Relaxed structures from a DFT study of CH3O adsorbed on Ru(10-15) precovered with 1.8 (EtCp) per nm²

They can include metastable forms and reference structures, such as a clean host or a free molecule. Learned potentials proposed many of the starting structures, and made any amorphous part.

A slab (C22H30ORu100), relaxed in rev-vdW-DF2 with the first 50 atoms held:
153
Lattice="14.2115 0 0 -6.4626 11.9131 0 0 0 25" pbc="T T F"
Ru 7.378 0.919 6
Ru 6.086 3.301 6
Ru 4.793 5.684 6
Ru 3.501 8.067 6
Ru 2.208 10.449 6
Ru 0.273 0.148 6.134
Ru -1.02 2.53 6.134
Ru -2.312 4.913 6.134
Ru -3.605 7.296 6.134
Ru -4.897 9.678 6.134
Ru 4.793 1.058 6.803
Ru 3.501 3.441 6.803
Ru 2.208 5.824 6.803
Ru 0.916 8.206 6.803
Ru -0.377 10.589 6.803
Ru 11.899 0.287 6.937
Ru 10.607 2.67 6.937
Ru 9.314 5.053 6.937
Ru 8.022 7.435 6.937
Ru 6.729 9.818 6.937
Ru 2.208 1.198 7.607
Ru 0.916 3.581 7.607
Ru -0.377 5.963 7.607
Ru -1.669 8.346 7.607
Ru -2.962 10.729 7.607
Ru 9.314 0.427 7.741
Ru 8.022 2.81 7.741
Ru 6.729 5.192 7.741
Ru 5.437 7.575 7.741
Ru 4.144 9.957 7.741
Ru -0.377 1.338 8.411
Ru -1.669 3.72 8.411
Ru -2.962 6.103 8.411
Ru -4.254 8.485 8.411
Ru -5.547 10.868 8.411
Ru 6.729 0.567 8.544
Ru 5.437 2.949 8.544
Ru 4.144 5.332 8.544
Ru 2.852 7.714 8.544
Ru 1.559 10.097 8.544
Ru 11.25 1.477 9.214
Ru 9.957 3.86 9.214
Ru 8.665 6.242 9.214
Ru 7.372 8.625 9.214
Ru 6.08 11.008 9.214
Ru 4.144 0.706 9.348
Ru 2.852 3.089 9.348
Ru 1.559 5.471 9.348
Ru 0.267 7.854 9.348
Ru -1.026 10.237 9.348
Ru 8.669 1.623 10.002
Ru 7.378 4 10.011
Ru 6.085 6.388 10.015
Ru 4.788 8.766 10.03
Ru 3.502 11.149 10.011
Ru 1.572 0.855 10.129
Ru 0.275 3.231 10.114
Ru -1.027 5.613 10.126
Ru -2.308 7.988 10.127
Ru -3.595 10.381 10.116
Ru 6.084 1.753 10.8
Ru 4.784 4.146 10.79
Ru 3.501 6.524 10.768
Ru 2.207 8.908 10.789
Ru 0.913 11.293 10.785
Ru 13.174 0.978 10.941
Ru 11.893 3.359 10.941
Ru 9.312 8.149 10.931
Ru 10.582 5.744 10.962
Ru 8.006 10.502 10.952
Ru 3.48 1.896 11.613
Ru 2.187 4.26 11.638
Ru 0.86 6.642 11.606
Ru -0.404 9.032 11.641
Ru 10.583 1.11 11.711
Ru 9.28 3.5 11.715
Ru 7.989 5.879 11.724
Ru 6.719 8.269 11.713
Ru 5.428 10.658 11.709
Ru -1.685 11.436 11.665
Ru 0.884 2.006 12.327
Ru -0.39 4.414 12.313
Ru -1.71 6.776 12.336
Ru -2.947 9.185 12.305
Ru -4.293 11.575 12.326
Ru 7.969 1.246 12.482
Ru 6.716 3.648 12.453
Ru 5.412 5.973 12.467
Ru 2.798 10.801 12.458
Ru 4.125 8.421 12.586
Ru 12.602 2.202 13.149
Ru 11.305 4.546 13.148
Ru 9.974 7.002 13.141
Ru 8.741 9.348 13.146
Ru 7.432 11.747 13.09
Ru 2.838 6.149 13.218
Ru 0.303 10.986 13.215
Ru 5.501 1.371 13.299
Ru 4.156 3.856 13.27
Ru 1.545 8.569 13.254
H 9.258 1.419 14.555
H 5.732 10.322 14.708
O 4.677 2.586 14.793
C 4.567 7.725 14.772
C 4.001 9.043 14.797
H -1.711 9.147 14.835
H 5.632 7.517 14.885
H 4.208 11.179 14.881
C -1.118 3.15 15.126
C -1.873 4.417 15.124
C 3.542 6.733 15.123
C 8.816 7.162 15.067
C 8.196 8.494 15.094
C 2.558 8.893 15.117
H 8.254 6.236 15.197
C 4.753 10.28 15.224
H -2.768 11.382 15.239
H 2.834 1.7 15.273
C 12.143 2.078 15.297
C 10.824 2.65 15.322
H 8.125 3.531 15.263
C 10.943 4.08 15.274
C 10.224 7.34 15.319
C 2.289 7.471 15.254
H 7.146 8.668 15.315
C -4.967 9.454 15.343
H -0.058 3.089 15.37
H -1.417 5.369 15.401
C -3.725 8.748 15.422
C 9.55 1.907 15.524
H 12.374 1.071 15.645
H 10.146 4.737 15.611
C 3.671 2.24 15.75
H 3.782 5.85 15.723
H -3.289 6.6 15.7
C -2.373 9.312 15.714
H 2.032 9.656 15.698
H -5.104 10.487 15.658
H 1.409 7.067 15.755
C 8.376 2.754 16.006
H 7.479 2.129 16.126
C -2.366 10.789 16.075
H 9.733 1.06 16.209
H 3.287 3.164 16.214
H -1.34 11.14 16.262
H 4.125 1.61 16.531
H -1.919 8.704 16.52
C 4.944 10.32 16.747
H 8.593 3.244 16.969
H -2.971 10.992 16.973
H 5.509 9.442 17.096
H 5.497 11.221 17.055
H 3.976 10.325 17.271

A slab (C22H30ORu100), relaxed in rev-vdW-DF2 with the first 50 atoms held:
153
Lattice="14.2115 0 0 -6.4626 11.9131 0 0 0 25" pbc="T T F"
Ru 7.378 0.919 6
Ru 6.086 3.301 6
Ru 4.793 5.684 6
Ru 3.501 8.067 6
Ru 2.208 10.449 6
Ru 0.273 0.148 6.134
Ru -1.02 2.53 6.134
Ru -2.312 4.913 6.134
Ru -3.605 7.296 6.134
Ru -4.897 9.678 6.134
Ru 4.793 1.058 6.803
Ru 3.501 3.441 6.803
Ru 2.208 5.824 6.803
Ru 0.916 8.206 6.803
Ru -0.377 10.589 6.803
Ru 11.899 0.287 6.937
Ru 10.607 2.67 6.937
Ru 9.314 5.053 6.937
Ru 8.022 7.435 6.937
Ru 6.729 9.818 6.937
Ru 2.208 1.198 7.607
Ru 0.916 3.581 7.607
Ru -0.377 5.963 7.607
Ru -1.669 8.346 7.607
Ru -2.962 10.729 7.607
Ru 9.314 0.427 7.741
Ru 8.022 2.81 7.741
Ru 6.729 5.192 7.741
Ru 5.437 7.575 7.741
Ru 4.144 9.957 7.741
Ru -0.377 1.338 8.411
Ru -1.669 3.72 8.411
Ru -2.962 6.103 8.411
Ru -4.254 8.485 8.411
Ru -5.547 10.868 8.411
Ru 6.729 0.567 8.544
Ru 5.437 2.949 8.544
Ru 4.144 5.332 8.544
Ru 2.852 7.714 8.544
Ru 1.559 10.097 8.544
Ru 11.25 1.477 9.214
Ru 9.957 3.86 9.214
Ru 8.665 6.242 9.214
Ru 7.372 8.625 9.214
Ru 6.08 11.008 9.214
Ru 4.144 0.706 9.348
Ru 2.852 3.089 9.348
Ru 1.559 5.471 9.348
Ru 0.267 7.854 9.348
Ru -1.026 10.237 9.348
Ru 8.667 1.622 10.005
Ru 7.38 4.004 10.002
Ru 6.088 6.39 10.013
Ru 4.792 8.766 10.026
Ru 3.5 11.15 10.014
Ru 1.574 0.848 10.115
Ru 0.275 3.236 10.128
Ru -1.02 5.607 10.129
Ru -2.312 7.995 10.114
Ru -3.593 10.38 10.129
Ru 6.078 1.767 10.793
Ru 4.791 4.142 10.787
Ru 3.498 6.527 10.79
Ru 2.201 8.914 10.767
Ru 0.911 11.283 10.789
Ru 13.197 0.982 10.931
Ru 10.593 5.751 10.941
Ru 9.298 8.122 10.946
Ru 11.879 3.354 10.96
Ru 8.002 10.516 10.954
Ru 2.184 4.271 11.645
Ru 0.869 6.632 11.613
Ru -0.408 9.041 11.632
Ru -1.681 11.419 11.612
Ru 10.569 1.109 11.722
Ru 3.494 1.894 11.658
Ru 9.288 3.488 11.715
Ru 7.993 5.882 11.717
Ru 6.72 8.268 11.721
Ru 5.422 10.656 11.712
Ru 0.922 2.044 12.308
Ru -0.414 4.397 12.335
Ru -1.684 6.797 12.316
Ru -3.005 9.182 12.326
Ru -4.26 11.531 12.323
Ru 8.011 1.26 12.444
Ru 6.678 3.617 12.48
Ru 5.412 5.988 12.46
Ru 4.106 8.403 12.544
Ru 2.774 10.813 12.47
Ru 12.617 2.14 13.136
Ru 11.29 4.611 13.146
Ru 8.731 9.351 13.085
Ru 4.206 3.806 13.223
Ru 10.018 6.975 13.154
Ru 1.508 8.552 13.22
Ru 7.434 11.734 13.15
Ru 5.464 1.469 13.282
Ru 2.867 6.172 13.269
Ru 0.289 10.952 13.271
H 7.916 4.06 14.629
C 4.511 8.107 14.735
C 3.635 9.239 14.747
O 6.107 0.241 14.843
H 2 2.401 14.845
H 3.946 10.283 14.788
H 5.593 8.173 14.853
H -3.633 11.905 14.966
C 12.176 1.155 15.065
H 1.135 4.793 15.095
C -2.399 5.577 15.095
C -3.045 6.904 15.096
C 3.714 6.923 15.137
C 6.234 11.695 15.06
C -0.901 2.034 15.236
H 6.86 6.255 15.151
C 2.304 8.815 15.165
H 5.63 10.804 15.188
C 0.293 1.197 15.331
H 11.135 1.389 15.294
C 10.772 4.594 15.275
C 9.508 5.287 15.335
C 9.755 6.7 15.316
H -2.509 7.827 15.316
H -1.35 5.434 15.352
C 2.353 7.372 15.36
C 7.638 11.745 15.35
H 7.872 1.166 15.498
C 1.664 1.708 15.645
H -0.925 3.046 15.643
H 10.901 3.579 15.649
C 8.201 4.609 15.562
H 4.161 6.089 15.68
H 9.049 7.451 15.669
H 1.639 9.462 15.746
H 8.262 10.913 15.675
C 2.721 0.632 15.861
C 6.957 0.691 15.897
H 0.314 7.045 15.898
H 3.704 1.087 16.049
C 7.055 5.529 15.957
H 6.135 4.942 16.103
C 1.334 5.148 16.124
C 1.309 6.669 16.19
H 8.348 3.813 16.315
H 2.314 4.746 16.425
H 6.41 1.423 16.516
H 1.579 2.342 16.548
H 0.778 11.743 16.526
H -3.99 11.895 16.716
H 0.577 4.715 16.796
H 7.268 6.081 16.886
H 1.459 6.991 17.24

A slab (C22H30ORu100), relaxed in rev-vdW-DF2 with the first 50 atoms held:
153
Lattice="14.2115 0 0 -6.4626 11.9131 0 0 0 25" pbc="T T F"
Ru 7.378 0.919 6
Ru 6.086 3.301 6
Ru 4.793 5.684 6
Ru 3.501 8.067 6
Ru 2.208 10.449 6
Ru 0.273 0.148 6.134
Ru -1.02 2.53 6.134
Ru -2.312 4.913 6.134
Ru -3.605 7.296 6.134
Ru -4.897 9.678 6.134
Ru 4.793 1.058 6.803
Ru 3.501 3.441 6.803
Ru 2.208 5.824 6.803
Ru 0.916 8.206 6.803
Ru -0.377 10.589 6.803
Ru 11.899 0.287 6.937
Ru 10.607 2.67 6.937
Ru 9.314 5.053 6.937
Ru 8.022 7.435 6.937
Ru 6.729 9.818 6.937
Ru 2.208 1.198 7.607
Ru 0.916 3.581 7.607
Ru -0.377 5.963 7.607
Ru -1.669 8.346 7.607
Ru -2.962 10.729 7.607
Ru 9.314 0.427 7.741
Ru 8.022 2.81 7.741
Ru 6.729 5.192 7.741
Ru 5.437 7.575 7.741
Ru 4.144 9.957 7.741
Ru -0.377 1.338 8.411
Ru -1.669 3.72 8.411
Ru -2.962 6.103 8.411
Ru -4.254 8.485 8.411
Ru -5.547 10.868 8.411
Ru 6.729 0.567 8.544
Ru 5.437 2.949 8.544
Ru 4.144 5.332 8.544
Ru 2.852 7.714 8.544
Ru 1.559 10.097 8.544
Ru 11.25 1.477 9.214
Ru 9.957 3.86 9.214
Ru 8.665 6.242 9.214
Ru 7.372 8.625 9.214
Ru 6.08 11.008 9.214
Ru 4.144 0.706 9.348
Ru 2.852 3.089 9.348
Ru 1.559 5.471 9.348
Ru 0.267 7.854 9.348
Ru -1.026 10.237 9.348
Ru 8.667 1.622 10.005
Ru 7.38 4.004 10.003
Ru 6.088 6.39 10.012
Ru 4.792 8.766 10.026
Ru 3.501 11.151 10.014
Ru 1.574 0.848 10.115
Ru 0.275 3.236 10.128
Ru -1.02 5.607 10.129
Ru -2.312 7.995 10.114
Ru -3.593 10.38 10.129
Ru 6.078 1.766 10.793
Ru 4.791 4.142 10.787
Ru 3.498 6.527 10.79
Ru 2.201 8.914 10.767
Ru 0.911 11.283 10.789
Ru 13.198 0.982 10.932
Ru 10.593 5.751 10.941
Ru 9.298 8.123 10.946
Ru 11.879 3.354 10.96
Ru 8.002 10.516 10.953
Ru 2.184 4.272 11.645
Ru 0.869 6.632 11.613
Ru -0.408 9.041 11.632
Ru -1.681 11.419 11.613
Ru 10.57 1.109 11.722
Ru 3.495 1.893 11.658
Ru 9.289 3.488 11.715
Ru 7.993 5.882 11.717
Ru 6.721 8.268 11.721
Ru 5.423 10.656 11.712
Ru 0.922 2.045 12.307
Ru -0.415 4.398 12.335
Ru -1.683 6.797 12.316
Ru -3.005 9.181 12.326
Ru -4.26 11.531 12.322
Ru 8.012 1.26 12.445
Ru 6.678 3.617 12.48
Ru 5.412 5.988 12.46
Ru 4.108 8.404 12.545
Ru 2.774 10.813 12.47
Ru 12.618 2.141 13.136
Ru 11.289 4.611 13.146
Ru 8.731 9.351 13.085
Ru 7.435 11.734 13.15
Ru 4.207 3.806 13.222
Ru 10.016 6.974 13.153
Ru 1.511 8.553 13.221
Ru 5.464 1.47 13.282
Ru 2.867 6.172 13.268
Ru 0.29 10.951 13.272
H 7.909 4.048 14.615
C 4.521 8.093 14.735
C 3.661 9.237 14.742
O 6.1 0.237 14.841
H 2 2.433 14.836
H 3.987 10.277 14.782
H 5.604 8.145 14.852
H 2.845 0.03 14.97
C 12.185 1.156 15.07
H 1.127 4.817 15.105
C -2.41 5.576 15.099
C -3.062 6.9 15.102
C 3.707 6.921 15.137
C 6.255 11.701 15.068
C -0.9 2.046 15.238
H 6.844 6.234 15.158
C 2.322 8.832 15.157
H 5.659 10.806 15.207
C 0.301 1.22 15.332
H 11.142 1.383 15.299
C 10.765 4.589 15.274
C 9.498 5.275 15.332
C 9.738 6.689 15.314
H -2.532 7.825 15.328
H -1.361 5.437 15.358
C 2.352 7.389 15.355
C 7.659 11.764 15.351
H 7.864 1.15 15.516
C 1.67 1.741 15.641
H -0.932 3.058 15.641
H 10.898 3.573 15.647
C 8.194 4.591 15.553
H 4.143 6.084 15.685
H 9.026 7.436 15.664
H 1.668 9.489 15.737
H -5.919 10.939 15.674
C 2.733 0.674 15.861
C 6.942 0.682 15.905
H 0.306 7.08 15.879
H 3.714 1.136 16.045
C 7.044 5.501 15.958
H 6.127 4.91 16.1
C 1.314 5.18 16.132
C 1.297 6.702 16.184
H 8.344 3.787 16.297
H 2.288 4.775 16.45
H 6.394 1.417 16.518
H 1.582 2.381 16.54
H 0.75 11.731 16.537
H 2.491 0.027 16.719
H 0.546 4.758 16.799
H 7.257 6.046 16.891
H 1.438 7.034 17.232

A slab (C22H30ORu100), relaxed in rev-vdW-DF2 with the first 50 atoms held:
153
Lattice="14.2115 0 0 -6.4626 11.9131 0 0 0 25" pbc="T T F"
Ru 7.378 0.919 6
Ru 6.086 3.301 6
Ru 4.793 5.684 6
Ru 3.501 8.067 6
Ru 2.208 10.449 6
Ru 0.273 0.148 6.134
Ru -1.02 2.53 6.134
Ru -2.312 4.913 6.134
Ru -3.605 7.296 6.134
Ru -4.897 9.678 6.134
Ru 4.793 1.058 6.803
Ru 3.501 3.441 6.803
Ru 2.208 5.824 6.803
Ru 0.916 8.206 6.803
Ru -0.377 10.589 6.803
Ru 11.899 0.287 6.937
Ru 10.607 2.67 6.937
Ru 9.314 5.053 6.937
Ru 8.022 7.435 6.937
Ru 6.729 9.818 6.937
Ru 2.208 1.198 7.607
Ru 0.916 3.581 7.607
Ru -0.377 5.963 7.607
Ru -1.669 8.346 7.607
Ru -2.962 10.729 7.607
Ru 9.314 0.427 7.741
Ru 8.022 2.81 7.741
Ru 6.729 5.192 7.741
Ru 5.437 7.575 7.741
Ru 4.144 9.957 7.741
Ru -0.377 1.338 8.411
Ru -1.669 3.72 8.411
Ru -2.962 6.103 8.411
Ru -4.254 8.485 8.411
Ru -5.547 10.868 8.411
Ru 6.729 0.567 8.544
Ru 5.437 2.949 8.544
Ru 4.144 5.332 8.544
Ru 2.852 7.714 8.544
Ru 1.559 10.097 8.544
Ru 11.25 1.477 9.214
Ru 9.957 3.86 9.214
Ru 8.665 6.242 9.214
Ru 7.372 8.625 9.214
Ru 6.08 11.008 9.214
Ru 4.144 0.706 9.348
Ru 2.852 3.089 9.348
Ru 1.559 5.471 9.348
Ru 0.267 7.854 9.348
Ru -1.026 10.237 9.348
Ru 8.67 1.619 10.01
Ru 7.376 4.007 10.009
Ru 6.09 6.384 10.01
Ru 4.794 8.767 10.011
Ru 3.497 11.148 10.02
Ru 1.568 0.856 10.131
Ru 0.279 3.231 10.132
Ru -1.019 5.617 10.114
Ru -2.313 7.997 10.127
Ru -3.602 10.376 10.118
Ru 6.08 1.748 10.793
Ru 4.784 4.148 10.796
Ru 3.504 6.525 10.786
Ru 2.208 8.901 10.775
Ru 0.917 11.292 10.782
Ru 11.892 3.365 10.932
Ru 10.593 5.735 10.949
Ru 8.023 10.52 10.929
Ru 13.177 0.977 10.956
Ru 9.296 8.138 10.965
Ru 3.486 1.886 11.613
Ru 0.891 6.657 11.635
Ru -0.431 9.029 11.606
Ru -1.693 11.422 11.639
Ru 10.59 1.113 11.702
Ru 9.276 3.49 11.726
Ru 2.194 4.275 11.653
Ru 7.995 5.882 11.729
Ru 6.705 8.265 11.723
Ru 5.42 10.657 11.698
Ru 0.886 2.028 12.335
Ru -0.385 4.431 12.312
Ru -1.708 6.809 12.322
Ru -2.99 9.152 12.335
Ru -4.245 11.572 12.305
Ru 7.943 1.284 12.468
Ru 6.714 3.644 12.452
Ru 5.384 5.99 12.48
Ru 4.122 8.369 12.462
Ru 2.843 10.775 12.555
Ru 12.588 2.27 13.137
Ru 10.013 6.971 13.094
Ru 7.433 11.701 13.132
Ru 11.3 4.589 13.152
Ru 2.914 6.177 13.216
Ru 1.546 8.528 13.233
Ru 8.693 9.37 13.158
Ru 5.489 1.401 13.279
Ru 4.158 3.85 13.285
Ru 0.273 10.959 13.251
C 3.313 10.034 14.736
C 2.754 11.352 14.736
O 4.693 2.546 14.817
H 4.378 9.818 14.835
H 3.163 0.101 14.896
H 9.801 0.351 14.86
H 8.271 5.151 15.018
C 7.365 9.46 15.035
C 11.795 2.393 15.138
H 9.598 2.936 15.095
C -1.253 3.25 15.123
C 10.632 3.281 15.082
C -1.743 4.643 15.123
H 6.72 8.584 15.086
C 2.288 9.053 15.149
H -2.436 9.657 15.135
C 6.877 10.845 15.056
C 1.325 11.245 15.098
H 10.35 6.698 15.188
C 1.043 9.822 15.246
C 11.038 4.64 15.3
H -1.103 5.503 15.322
H 5.848 11.118 15.289
C -6.187 11.693 15.268
H 1.241 6.416 15.414
C 8.767 9.479 15.362
C -5.02 10.843 15.392
H -0.258 2.991 15.486
H 0.263 0.802 15.643
H 11.753 1.388 15.564
H 7.283 0.104 15.685
H 6.38 3.432 15.694
H 3.547 7.414 15.696
H 9.36 8.64 15.72
C -3.657 11.363 15.721
C 10.2 5.775 15.826
H 0.16 9.44 15.758
C 5.434 2.938 15.973
C 8.714 5.465 15.977
C -2.607 10.3 16.017
C 2.652 7.93 16.099
H 8.163 6.353 16.324
H -1.649 10.778 16.271
C 1.544 6.909 16.356
H 2.7 0.136 16.584
H 5.655 2.042 16.579
H 4.825 3.635 16.572
H 8.56 4.662 16.715
H 10.62 6.097 16.799
H 0.647 7.381 16.789
H -2.903 9.658 16.863
H 1.884 6.13 17.054
H 2.965 8.379 17.064
